Computed values

TiSnSe4 (Imma) by PBEsol → electronic density of states near the Fermi level (within about 0.4 eV) 0.372 states/eV per atom
platinum palladium fluoride (PtPdF₈) (No. 5) by PW91 (remark: doubtful: it includes the strain energy of another functional's geometry) → formation energy per atom -1.24 eV per atom
NiAs-type manganese monoselenide, +2% biaxial strain in the (0001) plane by LDA → largest local magnetic moment (spin contribution) 3.954 μB, strain energy per atom 5.140 meV per atom, average in-plane stress (σxx + σyy)/2 (tensile > 0) 2.249 GPa
ordered In₀.₅Ga₀.₅Te (No. 166) by PBE → atomic volume 28.2 Å^3/atom
ordered Hf₀.₅Ti₀.₅NbO₄ (No. 35) by PBEsol → atomic volume 11.6 Å^3/atom
barium lead tin oxide (BaPb₂Sn₃O₉) (No. 123), +3% uniaxial strain along [110] by PBEsol → strain energy per atom 7.903 meV per atom, uniaxial tensile stress (negative in compression) 6.344 GPa
T2-Ta₅B₂Si (No. 140) by r2SCAN → atomic volume 14.0 Å^3/atom
Mn-Ni-Al compound MnNiAl (No. 194), -1% uniaxial strain along [1-100] by LDA → calculated band gap 0.00 eV
AlTe, sheet by r2SCAN → electron affinity (EA) 3.20 eV
ordered In₀.₅Ga₀.₅AlO₃ (No. 8), -2% uniaxial strain along [100] by HSE06@PBE → calculated minimum vertical band gap 4.612 eV
ordered PbSnSTe₀.₅Se₀.₅ (No. 25), +3% biaxial strain in the (001) plane by HSE06 (remark: doubtful: the step to a band edge, which was taken from another method's bands, may not hold here) → calculated band gap 0.36 eV
rock salt sodium iodide, -3% uniaxial strain along [111] by GW (G0W0 from LDA) → calculated minimum vertical band gap 5.519 eV; vs observed: unstrained NaI (Fm-3m): band gap 5.8 eV
Fe-Pd-Ni compound Fe₃PdNi₂ (No. 12), -2% biaxial strain in the (001) plane by PBEsol → atomic volume 11.4 Å^3/atom
zinc manganese telluride (ZnMn₂Te₄) (No. 227) by PBEsol → net magnetic moment μ 1.12 μ_B/atom
ordered GdGa₀.₅Al₀.₅O₃ (No. 8) by MACE-MPA-0 (machine-learned potential) → modulus of rigidity (Hill average) 58.79 GPa, E_VRH 154.7 GPa
ordered Hf₀.₂₅Ti₀.₇₅O₂ (No. 71) by PBE → atomic volume 11.2 Å^3/atom
BeSO₄ (anhydrous beryllium sulfate) (No. 216) by PBE+D3(BJ) → electron effective mass m* 0.70 mₑ
gold cobalt gallium sulfide (AuCo₄GaS₈) (No. 216) by PBE → C44 56.29 GPa, Poisson's ratio (Voigt–Reuss–Hill average) 0.301, polycrystalline longitudinal elastic wave velocity vl 5.630 km/s, transverse elastic wave velocity in the polycrystal 3.004 km/s, Debye temperature (elastic) 394.3 K
barium aluminum titanium oxide (BaAl₂TiO₆) (No. 123), on the lattice of BaAl2ZrO6 by r2SCAN → calculated band gap 0.55 eV
MoSi2-type Au2Al (I4/mmm) by PBEsol → softest optical mode frequency at q = 0 (negative if unstable) 91.41 cm^-1
ordered RbMg₀.₅Zn₀.₅F₃ (No. 123) by PBEsol → total (electronic + ionic) dielectric constant 7.0
Ge5Si2C (P3m1), +3% uniaxial strain along [11-20] by PBEsol → electronic density of states near the Fermi level (within about 0.2 eV) 0.082 states/eV per atom, strain energy per atom 6.880 meV per atom, uniaxial tensile stress (negative in compression) 3.791 GPa
ReMoS4, sheet by r2SCAN → electron affinity (EA) 4.43 eV
ordered LiTa₀.₅Nb₀.₅O₃ (No. 148), -2.4% uniaxial strain along [0001] by rSCAN (remark: doubtful) → reciprocal of the direction-averaged inverse hole effective mass 0.867 mₑ